Simulation summary

| compound | space group | case | theory | remark | result |
|---|---|---|---|---|---|
| Na₃As | No. 194 | neutral H in an interstitial position (Hᵢ), simulation box of 24 atoms | optB88-vdW | doubtful: the moment doesn't fit the electron count, so bands are partly filled on this k-mesh | net spin moment of the cell 0.535 μB; largest spin moment on one atom 0.083 μB |
| sphalerite-type CdTe | - | Mn-on-Cd substitution (Mn_Cd), 1 of 16 replaced | PBEsol | doubtful | net spin moment of the cell 5.003 μB |